{"formula": "BCl₃* → BCl₂* + Cl* on Rh(100)", "xc": "optB88-vdW//rev-vdW-DF2", "remark": "the same calculation in rev-vdW-DF2 missed its lab check; the top lies below the separated reactants or products", "reaction barrier measured from the adsorbed reactant [eV]": -0.01, "apparent activation barrier, referenced to the gas-phase reactant [eV]": -1.57}
{"formula": "the reaction Ru(C6H6)(tmm)* → Ru(C6H6)* + tmm* on Ru(0001) precovered with 7.5 CO per nm²", "case": "1.59 nm² cell, tmm: trimethylenemethane", "xc": "optB88-vdW//rev-vdW-DF2", "remark": "the same calculation in rev-vdW-DF2 missed its lab check on clean surfaces' barriers; the path may rise further; only an estimate, as no saddle converged", "reaction barrier measured from the adsorbed reactant [eV]": 4.12, "apparent activation barrier, referenced to the gas-phase reactant [eV]": 2.43}
{"formula": "the reaction CH3C(C)(O)O* → CH3C(O)O* + C* on Ir(100)", "xc": "RPBE//rev-vdW-DF2", "reaction barrier measured from the adsorbed reactant [eV]": 0.35}